First-principles data

Within r²SCAN+U, Fe₁₁O₁₆ in P2/m is found to have a shear modulus μ of 36 GPa and a modulus of elasticity of 100 GPa.

VOs₂ in I4₁/amd was studied in r²SCAN, where its shear modulus μ equals 148 GPa and its modulus of elasticity equals 387 GPa.

Within r²SCAN, NaInPo2 in R-3m is found to have a shear modulus μ of 16 GPa and a modulus of elasticity of 39 GPa.

LuCuTe2 in R-3m was studied in r²SCAN+rVV10, where its shear modulus μ equals 15 GPa and its modulus of elasticity equals 40 GPa.

rock-salt ThGe was studied in r²SCAN+rVV10, where its shear modulus μ equals 49 GPa and its modulus of elasticity equals 125 GPa.

ScOsO₄ in P2₁/c was studied in r²SCAN, where its shear modulus μ equals 79 GPa and its modulus of elasticity equals 208 GPa.

W₂₆S₅₃ in P1 was studied in r²SCAN+D4, where its shear modulus μ equals 31 GPa and its modulus of elasticity equals 77 GPa.

Zr₄PtGa₃ in Imm2 was studied in r²SCAN, where its shear modulus μ equals 66 GPa and its modulus of elasticity equals 170 GPa.